1. zinc-blende ZnS(110) with 1 H2S per top Zn (⅓ dissociated into SH and H), surface S atom (bonded to H and Zn, and to O of the adsorbate; donating an H bond to S; 0.2 Å below the adsorbate-free surface's top heavy atom) beside reacted atomic O (turned into OH (with H from the slab, on S)), coverage 0.82 per nm²: HSE06 ΔSCF on r2SCAN+rVV10 geometries (remark: its lab check passed, but had no case like this; the surface is metastable, as it has a lower form; other products may be lower; less sure, as electrons probably drifted into a level that the hole pulls down) core-level S 2p3/2 binding energy (from the vacuum level of the adsorbate-free surface, calibrated to one measured line) 169.65 eV, core-level S 2p3/2 binding-energy shift (relative to the substrate's own line) 3.29 eV
2. amorphous Ga2O3, O atom (bonded to 3 Ga; 2.48 Å from the defect) at an O vacancy (charge +2; the missing O was bonded to 4 Ga; nearest metals Ga at 2.1 Å, Ga at 2.1 Å, Ga at 2.3 Å, Ga at 2.4 Å and Ga at 3.1 Å): HSE06 on r2SCAN geometries (remark: such values missed their lab check; a learned potential made the glass) quadrupole coupling C_Q of ¹⁷O 7.03 MHz
3. gaseous MoO2I2, name: diiododioxomolybdenum: G0W0@ωB97X-D3(BJ)//ωB97X-D3(BJ) (remark: not checked against measurements) binding energy of occupied level 7 (counted from the highest, with levels of like energy grouped) 12.3 eV, binding energy of occupied level 8 (counted from the highest, with levels of like energy grouped) 13.6 eV, binding energy of occupied level 9 (counted from the highest, with levels of like energy grouped) 14.0 eV, binding energy of occupied level 10 (counted from the highest, with levels of like energy grouped) 14.5 eV, binding energy of occupied level 11 (counted from the highest, with levels of like energy grouped) 14.9 eV, binding energy of occupied level 12 (counted from the highest, with levels of like energy grouped) 15.3 eV
4. layered hexagonal AlN co-doped with 12.5 cat% Be and 12.5 cat% Zr, held flat, stress-free, one quasi-random Al36Be6Zr6N48 cell: HSE06 on r2SCAN+rVV10 geometries (remark: not checked against measurements) highest filled level relative to the wurtzite phase's (aligned at the anions) 1.22 eV, lowest empty level relative to the wurtzite phase's (aligned at the anions) 0.06 eV
5. Ge(100)-(2×1), with one H on each dimer atom, etch step (*Ge)GeF3 → *GeF + GeF2(g) (GeF2 leaving; once the site has reacted with 2 HF), 1.28 nm² cell: r2SCAN+rVV10 (remark: its k-points omit Γ, so the gap may be too wide) highest occupied level of the slab (before the step, relative to vacuum) -5.47 eV, lowest unoccupied level of the slab (before the step, relative to vacuum) -3.99 eV
6. α-aluminum oxide, copper at the aluminum position (CuAl), net spin 1 μB at charge -1 and 0 μB at charge -2: HSE06 (remark: from an extrapolated curve; such barriers missed their lab check, and real ones can be far lower) classical capture barrier from the configuration-coordinate curves (hole capture at charge -2) 2.24 eV
7. bare WC(0001), ending in W, ordered monolayer of the phosphonic acid C10H6F17O3P (R-PO(OH)2 → RPO3H* + ½ H2, R = 1H,1H,2H,2H-perfluorodecyl), 3.42 molecules per nm², 1 per cell: optB88-vdW on rev-vdW-DF2 geometries (remark: this kind of calculation missed its lab check; such changes were mostly too negative; noisy by about 0.05 eV) change in work function on coating -0.69 eV
8. Si2N2O (disilicon dinitride oxide), O recoil, sinoite structure, axes c < b < a, bonded to 2 Si, 200-atom cell at 0 K, kicked about 3° off the line of one of its bonds, towards that neighbour, 3° from pointing at a bonded neighbour, 84° from the c axis, on a line that passes 0.1 Å from the Si atom 1.6 Å ahead: r2SCAN molecular dynamics (remark: this method missed its lab check in oxides; the pseudopotentials are a few % off in the closest collision; a lower window of damage may have been missed; from the kinematics of one head-on collision with a free atom) minimum H ion energy to give the threshold recoil (for any lasting damage) 220 eV, minimum He ion energy to give the threshold recoil (for any lasting damage) 76.7 eV, minimum B ion energy to give the threshold recoil (for any lasting damage) 51.0 eV, minimum F ion energy to give the threshold recoil (for any lasting damage) 49.5 eV, minimum Ar ion energy to give the threshold recoil (for any lasting damage) 60.1 eV, minimum As ion energy to give the threshold recoil (for any lasting damage) 84.7 eV
9. non-crystalline In–Ga–Zn oxide with [In]:[Ga]:[Zn] = 1:3:6, O atom (bonded to 1 In, 1 Ga and 1 Zn; 2.93 Å from the defect) at an O vacancy (charge 0; the missing O was bonded to 2 Ga and 1 Zn; nearest metals Ga at 1.5 Å, Ga at 1.6 Å, Zn at 2.4 Å, Ga at 3.3 Å and Zn at 3.5 Å): HSE06 on r2SCAN geometries (remark: such values missed their lab check; a learned potential made the glass) quadrupole coupling C_Q of ¹⁷O 4.97 MHz
10. gaseous HfF(NH2), name: amidofluorohafnium: G0W0@ωB97X-D3(BJ)//ωB97X-D3(BJ) (remark: not checked against measurements; the spin-orbit correction may lower a closed shell slightly too much) binding energy of occupied level 1 (counted from the highest, with levels of like energy grouped) 7.0 eV, binding energy of occupied level 2 (counted from the highest, with levels of like energy grouped) 10.6 eV, binding energy of occupied level 3 (counted from the highest, with levels of like energy grouped) 13.6 eV, binding energy of occupied level 4 (counted from the highest, with levels of like energy grouped) 14.8 eV, binding energy of occupied level 5 (counted from the highest, with levels of like energy grouped) 15.3 eV, binding energy of occupied level 6 (counted from the highest, with levels of like energy grouped) 16.9 eV
11. chlorine substituting for oxygen in amorphous indium gallium zinc oxide (In:Ga:Zn = 3:2:1), at an O site originally bonded to Ga at 1.88 Å, Ga at 1.89 Å, In at 2.25 Å, In at 2.29 Å, Fermi level at the conduction band minimum, against ½Cl2 and ½O2: HSE06 (remark: a learned potential made the glass; not checked against measurements; one site in one model; includes a lasting rearrangement of the glass) formation energy (charge +1) 2.16 eV
12. bare bixbyite Y2O3(111) slab, etch step (*Cl)2(*O)2(*OH)3YCl → the surface without it + YCl3(g) (YCl3 leaving; once the site has reacted with 3 HCl), 1.94 nm² cell: HSE06-D3(BJ)//r2SCAN+rVV10 (remark: not checked against measurements) reaction energy (to the separated products) 5.76 eV, desorption energy of the gaseous product 4.11 eV
13. SiH3CH3* → SiH2CH3* + H* elementary reaction on Si-terminated PtSi ((011) facet, axes b < a < c) with an Si precoverage of 15.8 per nm², 1.58 nm² cell: optB88-vdW//rev-vdW-DF2 (remark: the same calculation in rev-vdW-DF2 missed its lab check on clean surfaces' barriers; the surface itself rearranges; the search may have missed a lower arrangement of the layer; it binds differently on the clean surface) energy of the transition state less that on the clean surface, both relative to the gas 0.32 eV
14. InSb:Ge (F-43m, N_Ge = 2.3×10²⁰ cm⁻³, 1.56% of Sb sites), periodic array of neutral dopants, at the undoped r2SCAN+rVV10 lattice, site symmetry -43m: r2SCAN (remark: not checked against measurements) mean nearest-neighbor distance of Ge 2.626 Å, displacement of Ge from the lattice site 0.00 Å, mean nearest-neighbor distance of the replaced atom in the undoped host 2.824 Å
15. hydroxylated m-HfO2(-111) with 2.3 terminal and 2.3 bridging OH groups per nm², band of the bend of OH bonded to two Hf (the highest in wavenumber of 5 such; one mode per cell) at the reacting site before the step O-H* + RuCp2 → O-Ru(C5H5)* + CpH, 1.3 nm² cell: rev-vdW-DF2 (remark: such values missed their lab check in r2SCAN+rVV10) harmonic wavenumber 1075 cm-1
16. amorphous indium gallium oxide with an atomic In:Ga ratio of 3:1, O atom (bonded to 3 Ga; 3.08 Å from the defect) at an O vacancy (charge 0; the missing O was bonded to 3 In and 1 Ga; nearest metals In at 1.7 Å, In at 2.0 Å, Ga at 2.4 Å, In at 2.7 Å and In at 3.6 Å): LAK on r2SCAN geometries (remark: such values missed their lab check; a learned potential made the glass) quadrupole coupling C_Q of ¹⁷O 4.60 MHz
17. amorphous SrTiO3, reaction Sr-O + HCl → Sr-Cl + H-O of one molecule with one Sr-O bond, at one 2.44 Å bond picked for a low product, with the attacked Sr bonded to 7 O, and the leaving O to 1 Ti and 3 Sr at angles of 100°, 105° and 111° to the bond: r2SCAN on r2SCAN+rVV10 geometries (remark: the same calculation in r2SCAN+rVV10 missed its lab check on reaction energies; a learned potential made the glass; other bonds change too; the search is unsure in glasses with a metal; the molecule splits at another bond first; the attacked bond doesn't fully break) reaction energy (from the free gas and the empty glass, negative if favourable) -1.73 eV
18. wurtzite GaN alloyed with Zn and Si at 16.7% and 16.7% of the cation sites, respectively, (0001) film at +2% biaxial strain, one quasi-random Ga32Zn8Si8N48 cell, uniform polarization reversal through the layered hexagonal structure: HSE06 on r2SCAN+rVV10 geometries computed band gap (at the transition state) 2.71 eV
19. amorphous indium zinc oxide with an atomic In:Zn ratio of 1:5, O atom (bonded to 1 In and 3 Zn at 1.95 to 2.16 Å), defect-free, quenched sample 3: r2SCAN (remark: such values missed their lab check; a learned potential made the glass) quadrupole coupling C_Q of ¹⁷O 1.28 MHz, field-gradient asymmetry η 0.85
20. clean (110) surface of molybdenum, C atom (bonded to H and 2 C, and to Mo of the surface; C-C 1.44 to 1.45 Å, C-surface Mo 2.61 Å) of intact adsorbed NiCp2, coverage 0.89 per nm²: r2SCAN+rVV10 (remark: partly dissociated, with a bond stretched by over 18%; at best metastable, as a reacted form is lower) bond length C-H 1.08 Å, height above the adsorbate-free surface's top heavy atom 2.2 Å
21. wurtzite aluminum nitride, titanium–hydrogen defect pair (Ti(Al)–H(i)), charge +1, spin 1/2, about Cs symmetry, nucleus: Ti with 4 N at 1.94 to 2.14 Å, part of the defect and with the most spin: PBEsol on HSE06 geometries (remark: not checked against measurements; this charge is never the stable one) quadrupole coupling eQVzz/h of ⁴⁷Ti -26.5 MHz
22. titanium adatom on gold (100): r2SCAN+rVV10 (remark: this method missed its lab check on metal adatoms; functionals disagree on its spin; one such structure, met by chance) adsorption energy from the free atom, once it has entered or rearranged the surface -5.157 eV
23. Si22C22O33H66 supercell representing low-k OSG (SiCOH) with one terminal methyl per Si, reaction Si-CH3 + H2S → Si-SH + CH4 of one molecule with one Si-CH3 bond, at one 1.85 Å bond picked for a low transition state, with the attacked Si bonded to 2 O and 2 C, and the leaving C to 3 H and 1 Si at angles of 111°, 111° and 113° to the bond: PBE0-D3(BJ) on r2SCAN+rVV10 geometries (remark: not checked against measurements; the glass is a bond-switching model) energy of the molecule beside the bond before it reacts (relative to the free gas and the empty glass) -0.37 eV
24. β-Si3N4(0001) with 6.0 NH2/nm² and 6.0 NH/nm², band of the antisymmetric Si-N stretch of N bonded to Hf and two Si (one mode per cell) at the reacting site after the step N-H* + N-HfCl3* → (N)2HfCl2* + HCl (earlier: HfCl4 binds at N-H and loses Cl as HCl), 1.5 nm² cell: rev-vdW-DF2 (remark: the product may have lower forms) mean length of the stretching bonds 1.695 Å